Formula; Space group; Case; Theory; Remark; Result
fluorinated (1̄11) surface of monoclinic HfO₂ with 18.3 F atoms per nm²; -; "reaction Hf(PMe3)* + 4 F* → Hf vacancy + HfF4(PMe3)(g) at a top Hf atom (originally bonded to 6 F; already out on the surface, 6.3 Å from its lattice site), 1.31 nm² cell of a rebuilt version of the surface"; RPBE//r2SCAN+rVV10; "not checked against measurements; a state may be metastable; the surface has many rebuilt forms, and lower ones may exist; the surface is metastable, as it has a lower form"; desorption energy of the etch product 0.67 eV
α-quartz SiO₂; -; Sn–F defect pair (Sn_Si–Fᵢ), lowest formation energy configuration for each q; HSE06 hybrid DFT; "the supercell may bias an open shell's anisotropy; not checked against measurements"; "transition level above the valence band top at a hydrostatic volume change of -1.5% (0/-1) 1.627 eV; transition level above the valence band top at a hydrostatic volume change of +1.5% (0/-1) 1.581 eV; transition level above the valence band top at -2% biaxial strain in the (001) plane (0/-1) 1.687 eV; transition level above the valence band top at -1% strain under uniaxial stress along [100] in the most favourable orientation (0/-1) 1.632 eV"
Ta at the Rh/TiN coincidence phase boundary with (111) planes facing each other and N-terminated TiN; -; areal solute density 1/1.00 nm⁻², commensurate 16:13 surface cells, θ = 13.9°, ε(TiN) = -0.4%, -0.4%; r2SCAN meta-GGA; "this method missed its lab check; an idealized interface, with no sites tried inside the TiN; the host has moments that may be an artifact"; "Rice-Wang change in the work of separation per solute atom (negative if embrittling) (solute on the Rh fracture surface) 0.62 eV; change in the work of separation per area (solute on the Rh fracture surface) 0.10 J/m²"
wurtzite GaN with 25% Sr and 25% Si on the cation sublattice; -; unstressed, one Ga₂₄Sr₁₂Si₁₂N₄₈ SQS, uniform polarity inversion across the flat-layer hexagonal state; DFT (PBEsol); not checked against measurements; "switching barrier 328.3 meV per formula unit; energy of the reversed state relative to the start, with the dopants left in place 14.6 meV per formula unit; spontaneous polarization (half the charge switched along c) 119.2 μC/cm²"
monoclinic ZrO₂; P2₁/c; C–Ca defect pair (C_O–Ca_Zr), charge -1, spin 1/2, on the O site with 3 Zr at a mean 2.09 Å, about C1 symmetry, nucleus: O with 3 Zr at 2.04 to 2.16 Å, 2.74 Å from the atom with the most spin; r2SCAN on HSE06 geometries; the sign means little, as η is near 1; quadrupole coupling eQVzz/h of ¹⁷O 0.37 MHz
the first transition state in the aqueous cleavage of the Si-Ge bond of Si(OH)2F-GeH3 (a cluster model of SiGe) by water; -; "3 further explicit waters, in pure water, associative path; at this point: Si-O forms and 2 H transfers"; B3LYP-D4/C-PCM; -; "Si-Ge distance (bond to the leaving group) 2.409 Å; magnitude of the imaginary frequency 495 cm-1; Si-O distance (forming bond) 1.811 Å; angle between the forming bond and the bond to the leaving group 94 degrees"
wurtzite BeO; -; Li–H defect pair (Li_Be–Hᵢ), lowest formation energy configuration for each q; r2SCAN meta-GGA; "the pair may not be bound; not checked against measurements"; "lowest principal value of the elastic dipole (positive if it expands the crystal) (charge -2, Fermi level at the valence band top) 9.2 eV; middle principal value of the elastic dipole (positive if it expands the crystal) (charge -2, Fermi level at the valence band top) 21.3 eV; highest principal value of the elastic dipole (positive if it expands the crystal) (charge -2, Fermi level at the valence band top) 22.4 eV"
wurtzite AlN; P63mc; B on Al's site next to Li on Al's site, charge 0, spin 1, about C1 symmetry, nucleus: B with 4 N at 1.61 to 1.66 Å, part of the defect, 1.61 Å from the atom with the most spin; HSE06 hybrid DFT; in a test radical the isotropic part was over 25% off the all-electron value; "isotropic ¹¹B hyperfine coupling a -11.4 MHz; axial ¹¹B hyperfine coupling b (A∥ = a + 2b) 1.19 MHz"
hydroxylated α-Al2O3(0001), with 15.3 bridging OH per nm²; -; "O atom (bonded to C and Al; accepting an H bond from O; one of 3 alike) of intact adsorbed Al(OMe)3, coverage 0.73 per nm²"; r2SCAN ΔSCF on r2SCAN+rVV10 geometries; its lab check passed, but had no case like this; "core-level O 1s binding energy (from the vacuum level of the adsorbate-free surface, calibrated to one measured line) 536.01 eV; core-level O 1s binding-energy shift (relative to the substrate's own line) 1.77 eV; initial-state part of the O 1s shift (relative to the substrate's own line) 1.05 eV; final-state (screening) part of the O 1s shift (relative to the substrate's own line) 0.72 eV"
Si-segregated Cu(001)/TiN(001) coincidence interface; -; solute occupying the most open Cu site, one per 0.83 nm², surface cells matched 13:9, rotated by 33.7°, TiN strained 1.5% and 1.5%; r2SCAN meta-GGA; "not checked against measurements; an idealized interface, with no sites tried inside the TiN"; segregation energy from a substitutional site in bulk Cu (negative if bound) 0.05 eV
polar orthorhombic (Pca21) Hf0.5Zr0.5O2 with Zn on 3.12% of the cation sites and compensating vacancies on 1.56% of the O sites; -; (111) film at 0% biaxial strain, one quasi-random Zr16Hf15ZnO63 cell, uniform polarization reversal through the tetragonal structure; r2SCAN+rVV10; not checked against measurements; "switching barrier 47.4 meV per formula unit; energy of the reversed state relative to the start, with the dopants left in place 10.4 meV per formula unit; spontaneous polarization (half the charge switched along c) 49.2 μC/cm²; spontaneous polarization (normal to the film) 28.7 μC/cm²"
a-In-Zn-O (cation ratio In:Zn = 1:1); -; "O atom (of a hydroxyl; neighbours Zn at 1.90 Å (which has 4 O), Zn at 2.03 Å (4 O), In at 2.35 Å (5 O); H at 1.002 Å; 1.0 Å from the defect) at interstitial H (charge +1; as a hydroxyl; nearest metals Zn at 2.5 Å, Zn at 2.5 Å, In at 2.7 Å, In at 3.0 Å and In at 3.0 Å)"; r2SCAN with half a core hole; "such values missed their lab check; a learned potential made the glass"; "shift of the onset of the O K-edge absorption (relative to the same atom without the defect) 2.42 eV; shift of the centroid of the O K-edge absorption (relative to the same atom without the defect) 1.48 eV"
amorphous In-Ga oxide (In:Ga = 1:2); -; "Ga atom (bonded to 5 O; 3.47 Å from the defect) at an O vacancy with two H 3.5 and 4.1 Å away (charge 0; as two H on metals; the missing O was bonded to 1 In and 2 Ga; the metals nearest to the vacant site are Ga at 2.0 Å, In at 2.0 Å, Ga at 2.3 Å, In at 3.0 Å and In at 3.5 Å)"; r2SCAN meta-GGA; "not checked against measurements; a learned potential made the glass; with the core hole its sign may differ"; "initial-state Ga 1s binding-energy shift (relative to its element's mean in the defect-free film) -0.16 eV; initial-state Ga 1s binding-energy shift (relative to the same atom without the defect) -0.53 eV"
gas-phase ligand exchange Rh(acac)(cod) + SiH2Cl2 → RhH(cod) + SiHCl2OC(CH3)(CHC(CH3)(O)); -; acac: acetylacetonate, cod: 1,5-cyclooctadiene; ωB97M-V on a saddle from the learned potential OrbMol-v2; "not checked against measurements; DFT didn't confirm this saddle"; transition-state electronic energy relative to the separated reactants (singlet path) 101.0 kJ/mol
sphalerite (ZnS); -; Cl–H defect pair (Cl_S–Hᵢ), charge 0, C2v symmetry, atom: the defect's H, with 2 Zn as neighbours; r2SCAN meta-GGA; -; "single-atom (Einstein) wavenumber (stiffest axis, with all other atoms held) 1633 cm-1; single-atom (Einstein) wavenumber (middle axis, with all other atoms held) 869 cm-1; single-atom (Einstein) wavenumber (softest axis, with all other atoms held) 691 cm-1"
titanium aluminum carbide Ti₂AlC; P6₃/mmc; vacancy-mediated migration of Na, substitutional on the Al site, paired with V_Al; PBEsol on r2SCAN geometries; "the same calculation in r2SCAN missed its lab check; a structure wasn't relaxed in its final electronic state"; activation energy of diffusion at a fixed vacancy concentration 0.72 eV
phosphorus at a Σ7 (321)[1̄11] symmetrical tilt grain boundary in face-centered cubic copper; -; substitutional at Cu site, 4.18 solute atoms/nm²; PBEsol + Landauer transport; "the same calculation in r2SCAN missed its lab check on pure metals' clean boundaries; may not be converged"; "specific resistance added to the clean boundary's 0.342 fΩ m²; specific resistance 0.497 fΩ m²; mean electron reflection probability 36.3 %; Landauer conductance per area 0.7293 ×10¹⁵ S/m²"
one Sb adatom at the triangular-microfaceted B step of the Rh(111) surface; -; -; RPBE; the same calculation in r2SCAN+rVV10 missed its lab check on barriers; "hopping barrier on the upper terrace 0.224 eV; hopping barrier along the step's foot 0.547 eV; barrier for descending the step by a hop, from its upper edge 0.620 eV; Ehrlich-Schwoebel barrier by a hop (descent saddle less terrace saddle) 0.487 eV; barrier for descending the step by exchange, from its upper edge 0.492 eV; Ehrlich-Schwoebel barrier by exchange (descent saddle less terrace saddle) 0.358 eV"
splitting of surface-bound RhF₆ into surface-bound RhF₅ and F on the Al/Rh-terminated (110) face of RhAl already carrying 4.0 C₂H₅ adsorbates per square nanometer; -; slab cell with a surface area of 1.01 nm²; harmonic transition-state theory on rev-vdW-DF2; "this method missed its lab check on clean surfaces' barriers; the layer rearranges into a higher form than its reference, and a lower one may exist; an adsorbed state may be short-lived; it may split as it lands; may be too fast, as any rise to the separated fragments isn't counted"; "log10 of the forward rate constant in s⁻¹ (200 °C) 12.9; log10 of the forward rate constant in s⁻¹ (300 °C) 12.9; log10 of the forward rate constant in s⁻¹ (400 °C) 12.9"
solid Re(C6H5O)(CO)3 (C6H5O has SMILES [O-]C=C1C=CC=C1); -; molecular crystal, SG P21/c, 4 f.u./primitive cell; r2SCAN-D4//rev-vdW-DF2; the same calculation in rev-vdW-DF2 missed its lab check on differences between like compounds; "static sublimation energy (no vibrations) 105.1 kJ/mol; sublimation enthalpy at 298 K 99.1 kJ/mol; D4 dispersion part of the static sublimation energy 49.8 kJ/mol"
indium phosphide InP; P6₃mc; hexagonal wurtzite, tensile loading parallel to [101̄0], cell otherwise free to deform; r2SCAN meta-GGA; -; "shortest In-P distance (among the unstrained crystal's neighbours, at the highest stress) 2.56 Å; longest In-P distance (among the unstrained crystal's neighbours, at the highest stress) 2.88 Å"
Si(111), with one Cl on each top Si atom, then modified (Cl replaced by F: 7.8 per nm²); -; recoil ejection of F from the surface, kick along the outward normal to the F atom, which has 1 F-Si bond to the surface and is outermost, 1.15 nm² cell at 0 K; r2SCAN+rVV10 on r2SCAN geometries; the same calculation in r2SCAN missed its lab check on differences between elements' cohesive energies; frozen-atom removal energy (to take neutral F far away with every atom frozen) 5.77 eV
molybdenum silicide MoSi₂; I4/mmm; antisite disorder, LRO parameter η = 0.76 (η = 1 perfectly ordered, η = 0 random), spins initialized parallel; r2SCAN on PBEsol geometries; "this functional tends to overestimate metals' moments; relaxed without spin"; "mean size of an atom's magnetic moment 0.00 μB; largest size of an atom's magnetic moment 0.00 μB"
monoclinic HfO2; P21/c; C on O's site next to Ta on Hf's site, charge 0, spin 1/2, on the O site with 4 Hf at a mean 2.20 Å, about C1 symmetry, nucleus: O with 3 Hf at 2.14 to 2.24 Å and 1 Ta at 2.22 Å, 2.53 Å from the atom with the most spin; HSE06 hybrid DFT; this charge is never the stable one; net p spin on the atom (in its PAW sphere) 0.047 electrons
cyclo[CH(SiCl₂)CHCHCHCH]_ads → cyclo[CH(SiCl)CHCHCHCH]_ads + Cl_ads at the Si/Ti-terminated Ti₅Si₃(0001) surface; -; -; optB88-vdW//rev-vdW-DF2; "the same calculation in rev-vdW-DF2 missed its lab check; the program warned about an electronic state; the path may rise further; only an estimate, as no saddle converged; the top lies below the separated reactants or products"; activation barrier from the adsorbed reactant -0.15 eV
bare (101̄0) β-Si₃N₄; -; "N atom (in C6H6N; bonded to H and C, and to Si of the surface) of reacted aniline (split into C6H6N (on Si) and H (on N)), surface coverage 0.76 nm⁻²"; r2SCAN ΔSCF on r2SCAN+rVV10 geometries; "not checked against measurements; other products may be lower"; "core-level N 1s binding-energy shift (relative to N bonded to 2 H and C in gaseous aniline) -0.22 eV; initial-state part of the N 1s shift (relative to N bonded to 2 H and C in gaseous aniline) 1.44 eV; final-state (screening) part of the N 1s shift (relative to N bonded to 2 H and C in gaseous aniline) -1.66 eV"
Pmc21 MgZnO₂ doped with 2.6×10^21 cm^-3 Ce on Mg sites (12.5% substitution); -; ordered alloy, periodic dopants in charge state q = 0, undoped lattice parameters from r2SCAN, w/o SOC; r2SCAN meta-GGA; not checked against measurements; "mean energy of the lowest majority-spin Ce f level in the conduction band (above the valence band edge) 3.83 eV; bottom of the lowest majority-spin Ce f level in the conduction band (above the valence band edge) 3.66 eV; top of the lowest majority-spin Ce f level in the conduction band (above the valence band edge) 4.46 eV; filling of the lowest majority-spin Ce f level in the conduction band 79 %; share on Ce of the lowest majority-spin Ce f level in the conduction band 87 %"
gas-phase ligand exchange Ni(tmeda)Cl2 + Al(C2H5)3 → Ni(tmeda)(C2H5)Cl + Al(C2H5)2Cl; -; tmeda: tetramethylethylenediamine; ωB97M-V//ωB97X-D3(BJ); "not checked against measurements; a ground state's spin is unsure"; "reaction enthalpy at 298 K 22.1 kJ/mol; Gibbs energy of reaction at 100 °C and 1 bar 20.6 kJ/mol; Gibbs energy of reaction at 200 °C and 1 bar 20.0 kJ/mol; Gibbs energy of reaction at 300 °C and 1 bar 19.3 kJ/mol; Gibbs energy of reaction at 400 °C and 1 bar 18.7 kJ/mol"
reaction Ru(dmbd)(CO)3* + O* → Ru(CH3C(CH)C(CH2)CH3)(CO)3* + OH* on Ru(10-15); -; dmbd: 2,3-dimethylbutadiene; optB88-vdW//rev-vdW-DF2; "the same calculation in rev-vdW-DF2 missed its lab check; the barrier may be far too high, as the path may not begin at the reactant's lowest pose"; activation barrier from the separately adsorbed reactants 1.74 eV
hexagonal La₂O₃; P3̄m1; F–Sr defect pair (F_O–Sr_La), charge +1, spin 1/2, on the O site with 6 La at a mean 2.73 Å, about C1 symmetry, nucleus: O with 5 La at 2.79 to 2.83 Å, 1 Sr at 2.83 Å and 6 O at 2.98 to 3.19 Å, with the most spin; r2SCAN on HSE06 geometries; a lower, rearranged state exists; "quadrupole coupling eQVzz/h of ¹⁷O -12.7 MHz; net spin on the atom (in its Voronoi cell) 0.703 electrons"
4% biaxially tensile-strained free-standing ML 2H-MoS₂ containing one P_S defect; -; -; dielectric-dependent range-separated hybrid r2SCAN; such values missed their lab check; "transition level above valence band (0/-1) 0.83 eV; transition level below conduction band (0/-1) 0.92 eV; transition level relative to the vacuum level (0/-1) -5.53 eV"
antipolar orthorhombic Pbca HfO₂ with a gadolinium cation fraction of 6.25% and a compensating oxygen-vacancy concentration of 1.56% of O sites; -; -3% biaxial strain relative to the polar phase's (111) plane, lowest-energy orientation for this phase, one Hf₃₀Gd₂O₆₃ SQS cell; r2SCAN+rVV10; -; "volume per cation site 32.27 Å³; mean in-plane stress (positive if tensile) -13.0 GPa"